DFT results

Cu7 O8 [Cmmm, No. 65] | r²SCAN | heat of formation: -0.68 eV/atom
H11 Hf2 V4 [R3, No. 146] | r²SCAN | heat of formation: -0.28 eV/atom
Ba2 Nb1 O6 Tl1 [Fm-3m, No. 225] | r2SCANh | heat of formation: -2.61 eV/atom
Ba4 S5 Sn1 [R-3m, No. 166] | r²SCAN | heat of formation: -1.99 eV/atom
La1 Mo3 N5 W1 [P4mm, No. 99] | r²SCAN | heat of formation: -0.82 eV/atom
K1 Na1 O6 Ta2 [Fm-3m, No. 225] | r2SCANh | heat of formation: -2.91 eV/atom
Ga1 Li1 O6 Pd2 [C2/c, No. 15] | r²SCAN | heat of formation: -1.14 eV/atom
F3 Rb1 [R-3m, No. 166] | r²SCAN | heat of formation: -1.56 eV/atom
Al1 Ni1 U1 [P-62m, No. 189] | r²SCAN | heat of formation: -0.37 eV/atom
Nb5VSn2 [P-4m2], no spin | PBE | heat of formation: -0.13 eV/atom
Li2CdSi [Pmma] | r²SCAN | heat of formation: -0.18 eV/atom
Ac2CuFeO6 [R-3] | r²SCAN | heat of formation: -2.56 eV/atom
Fe2 Ni1 S4 [Imma, No. 74] | r²SCAN | heat of formation: -0.54 eV/atom
Cs2HgSnO4 [I-4] | r2SCAN+rVV10 | heat of formation: -1.41 eV/atom
Al3 Lu1 Pd2 [P6/mmm, No. 191] | r²SCAN | heat of formation: -0.86 eV/atom
La1 Li1 Sn1 [P63/mmc, No. 194] | r²SCAN | heat of formation: -0.75 eV/atom
Cs2AlH2(BH4) [Cmcm], no spin | r²SCAN | heat of formation: -0.37 eV/atom
Mg4 Ni2 O8 Ti1 [I4/mmm, No. 139] | r2SCAN+U | heat of formation: -2.60 eV/atom
TcO2 [P42/mnm] | r²SCAN | heat of formation: -1.67 eV/atom; vs measured: TcO2 (P21/c): formation enthalpy = -433.3 kJ/mol, or -1.497 eV/atom (298 K)
F6 H2 Na1 O6 P3 [Pbcn, No. 60] | r2SCAN+rVV10 | heat of formation: -2.39 eV/atom
Cl1 F3 Mn1 Rb1 [P-62m, No. 189] | r2SCAN+U | heat of formation: -2.55 eV/atom
AcBO3 [Pnma] | r²SCAN | heat of formation: -3.37 eV/atom
Al3 C3 U1 [P63/mmc, No. 194] | r²SCAN | heat of formation: -0.33 eV/atom
LaIrI [P-3m1] | r2SCAN+rVV10 | heat of formation: -1.26 eV/atom
B2 Co1 Mg1 Ni2 [P62, No. 171] | r²SCAN | heat of formation: -0.34 eV/atom
boron subphosphide (B6P) [R-3m, No. 166] | PBE | heat of formation: -0.30 eV/atom; vs measured: formation enthalpy = -129.7 kJ/mol (298 K, from white phosphorus; uncertainty up to 25 kcal/mol; assumed Debye temperature used, vapour equilibrium)
Ba1 Mg1 Tl1 [P63/mmc, No. 194] | r²SCAN | heat of formation: -0.34 eV/atom
Y2Os2Al2B [I4/mmm] | r²SCAN | heat of formation: -0.56 eV/atom
Hf1 La2 O5 [P21/m, No. 11] | PBE | heat of formation: -3.47 eV/atom
LaBiS3 [Pnma] | HSE06+D3 | heat of formation: -1.46 eV/atom
Lu3 O6 Pr1 [P21/m, No. 11] | PBE | heat of formation: -3.41 eV/atom
Fe1 Lu1 Mn1 [P-3m1, No. 164] | r²SCAN | heat of formation: -0.04 eV/atom